First-principles data

* Na3MoCl6 [P-31c]: r2SCAN+U+rVV10 hole mass (in the ab plane) 5.8 m_e, hole mass (along c) 4.7 m_e
* Na₆(PO₄)₂·H₂O [C2/c, no. 15]: r2SCAN meta-GGA hole mass (at 8° from a) 17 m_e, hole mass (along b) 29 m_e
* Li₂BaSe₂ [I4/mmm, no. 139]: r2SCAN meta-GGA hole mass (in the ab plane) 2.3 m_e, hole mass (along c) 0.37 m_e
* MnC₂O₄·3H₂O [Pcca, no. 54]: r2SCAN+U+rVV10 hole mass (along c) 29 m_e
* Sr₃IO₇ [Cm, no. 8]: r2SCAN meta-GGA hole mass (at 5° from the normal to the bc plane) 7.2 m_e, hole mass (along b) 9.5 m_e, hole mass (at 5° from c) 18 m_e
* LaMg₃As₃ [P6₃/mmc, no. 194]: r2SCAN+rVV10 hole mass (in the ab plane) 1.1 m_e, hole mass (along c) 2.0 m_e
* S4N2 [P42nm]: r2SCAN+rVV10 hole mass (in the ab plane) 15 m_e, hole mass (along c) 7.7 m_e
* CH₅N₅O [Fdd2, no. 43]: r2SCAN+rVV10 hole mass (along c) 3.7 m_e, hole mass (along a) 4.5 m_e
* NaSrScCl₆ [P3̄1c, no. 163]: r2SCAN+rVV10 hole mass (in the ab plane) 6.6 m_e, hole mass (along c) 1.1 m_e
* KAl(SO₄)₂ [C2/m, no. 12]: r2SCAN meta-GGA hole mass (along b) 1.4 m_e, hole mass (at 11° from [10−1]) 3.8 m_e, hole mass (at 10° from [101]) 32 m_e
* KSmHP₃O₁₀ [P1̄, no. 2]: r2SCAN meta-GGA hole mass (at 9° from a) 4.4 m_e, hole mass (at 15° from the normal to the ab plane) 10 m_e, hole mass (at 9° from the normal to the ac plane) 16 m_e
* TlPuCl₅ [C2/c, no. 15]: r2SCAN+rVV10 hole mass (along b) 2.3 m_e, hole mass (at 7° from [101]) 2.6 m_e, hole mass (at 4° from [10−1]) 10 m_e
* C₁₃H₁₆BNO₂ [C2/c, no. 15]: r2SCAN+rVV10 hole mass (at 12° from a) 3.8 m_e, hole mass (along b) 12 m_e, hole mass (at 12° from the normal to the ab plane) 18 m_e
* Sr₃Ga₃SbSi₂O₁₄ [P321, no. 150]: r2SCAN meta-GGA hole mass (in the ab plane) 7.8 m_e, hole mass (along c) 8.3 m_e
* Tl₃YBi₂S₆ [C2/m, no. 12]: r2SCAN+rVV10 hole mass (at 7° from c) 0.66 m_e, hole mass (at 7° from the normal to the bc plane) 1.0 m_e, hole mass (along b) 1.1 m_e
* RbTlFeBr₄ [P2₁, no. 4]: r2SCAN+U+rVV10 hole mass (along b) 4.6 m_e, hole mass (at 2° from a) 4.8 m_e, hole mass (at 2° from the normal to the ab plane) 31 m_e
* Ac₂CrTeO₈ [P1̄, no. 2]: r2SCAN meta-GGA hole mass (at 9° from a) 3.5 m_e, hole mass (at 12° from c) 8.9 m_e
* ordered Rb₀.₅Na₀.₅CoCl₄ [P1, no. 1]: r2SCAN+U+rVV10 hole mass (at 13° from [111]) 7.0 m_e, hole mass (at 13° from a) 17 m_e, hole mass (at 30° from [01−1]) 47 m_e
* ordered Ba₀.₅Ca₀.₅Se [P4/nmm, no. 129]: r2SCAN+rVV10 hole mass (in the ab plane) 0.70 m_e, hole mass (along c) 1.9 m_e
* Rb₃HfS₃ [C2/m, no. 12]: r2SCAN+rVV10 hole mass (at 4° from the normal to the bc plane) 0.46 m_e, hole mass (at 4° from c) 1.6 m_e
* GdPdSbO6 [P312]: r2SCAN meta-GGA hole mass (in the ab plane) 5.2 m_e, hole mass (along c) 2.1 m_e
* C6H8Br2O2S [P-1]: r2SCAN+rVV10 hole mass (at 6° from a) 0.68 m_e, hole mass (at 15° from the normal to the ac plane) 14 m_e
* C12H8CoN2O6 [C2/c]: r2SCAN+rVV10 hole mass (along b) 37 m_e
* Cu₂S₂O₇ [C2/c, no. 15]: r2SCAN meta-GGA hole mass (at 9° from c) 4.2 m_e, hole mass (at 9° from the normal to the bc plane) 9.0 m_e, hole mass (along b) 12 m_e
* C₁₁H₁₅ClN₄ [P2₁, no. 4]: r2SCAN+rVV10 hole mass (along b) 11 m_e, hole mass (along a) 13 m_e
* Tl2Ag2SnTe4 [Fmm2]: r2SCAN+rVV10 hole mass (along b) 0.17 m_e, hole mass (along c) 1.1 m_e, hole mass (along a) 2.5 m_e
* Tl₂TiS₃ [P2₁/m, no. 11]: r2SCAN+rVV10 hole mass (at 15° from a) 0.19 m_e, hole mass (along b) 2.0 m_e, hole mass (at 15° from the normal to the ab plane) 2.2 m_e
* KCd(OCN)3 [Pnma]: r2SCAN meta-GGA hole mass (along b) 7.2 m_e
* Rb₂MoS₄ [Pnma, no. 62]: r2SCAN+rVV10 hole mass (along b) 0.88 m_e, hole mass (along c) 2.5 m_e, hole mass (along a) 5.5 m_e
* C₈H₂₄MnN₂Se₁₀Sn₄ [I4̄, no. 82]: r2SCAN+rVV10 hole mass (in the ab plane) 16 m_e, hole mass (along c) 6.7 m_e
* C₃H₁₀ClNO₃ [P2₁2₁2₁, no. 19]: r2SCAN+rVV10 hole mass (along c) 4.7 m_e, hole mass (along a) 11 m_e
* K₇SrBi₂B₁₅O₃₀ [R32, no. 155]: r2SCAN meta-GGA hole mass (in the ab plane) 1.5 m_e, hole mass (along c) 1.7 m_e